Crystal & System & Theory & Remark & Bond dissociation energy at 0 K [eV] \\
\hline
gas-phase dissociation TiCpCl → TiCp + Cl & - & B2GP-PLYP-D3(BJ)//ωB97X-D3(BJ) & not checked against measurements; a ground state's spin is unsure & 5.49 \\
gas-phase dissociation InMe(OH2) → InMe + H2O & - & CCSD(T)//ωB97X-D3(BJ) & not checked against measurements & 0.22 \\
gas-phase dissociation Ti(NCO)(OMe)3 → Ti(NCO)(OMe)2 + OCH3 & - & PBE0-D3(BJ)//ωB97X-D3(BJ) & not checked against measurements & 3.87 \\
cleavage of the IrO$_2$Cl–Cl bond in gas-phase IrO$_2$Cl$_2$ & - & CCSD(T)//ωB97X-D3(BJ) & not checked against measurements; some of this molecule's thresholds have a large triples correction & 1.11 \\
cleavage of the SbBr–F bond in gas-phase SbFBr & - & B2GP-PLYP-D3(BJ)//ωB97X-D3(BJ) & not checked against measurements & 4.28 \\
gas-phase dissociation Si(vinyl)2 → Si(vinyl) + C2H3 & - & r²SCAN-D4//ωB97X-D3(BJ) & not checked against measurements & 3.32 \\
reaction CF$_3$OCF=CF$_2$(g) → CF$_3$OCCF$_2$(g) + F(g) & parent molecule: perfluoro(methyl vinyl ether) & PBE0-D3(BJ)//ωB97X-D3(BJ) & not checked against measurements & 5.16 \\
cleavage of the PtF$_2$–O bond in gas-phase PtOF$_2$ & - & CCSD(T)//ωB97X-D3(BJ) & not checked against measurements & 2.42 \\
gas-phase dissociation Ni(EtCp)2 → Ni(EtCp) + EtCp & - & PBE0-D3(BJ)//ωB97X-D3(BJ) & not checked against measurements & 3.52 \\
gas-phase dissociation GeMe2Et → GeMeEt + CH3 & - & ωB97M-V//ωB97X-D3(BJ) & not checked against measurements & 2.01 \\
gas-phase dissociation SeCl(NHMe) → SeCl + NHMe & - & PBE0-D3(BJ)//ωB97X-D3(BJ) & not checked against measurements & 2.45 \\
gas-phase dissociation SiH2(OEt) → SiH(OEt) + H & - & r²SCAN-D4//ωB97X-D3(BJ) & not checked against measurements & 2.55 \\